First-principles data

Formula; Symmetry; Method; Result
fluorite-type NbH2; Fm-3m; GGA-PBEsol; "logarithmic mean energy of the phonons that couple 22.8 meV; London penetration depth without defects 39 nm; coherence length without defects 1438 nm; product of λ and the phonons' mean square energy 1023 meV²"
A15 Mo3Os; -; GGA-PBEsol; "logarithmic mean energy of the phonons that couple 14.3 meV; London penetration depth without defects 57 nm; coherence length without defects 13 nm; spread of the superconducting gap over the Fermi surface 28 %; product of λ and the phonons' mean square energy 392 meV²"